Simulation summary

Ta2Mn3Ir (R-3m), (10-14) surface / r2SCAN / surface energy 2.46 J/m2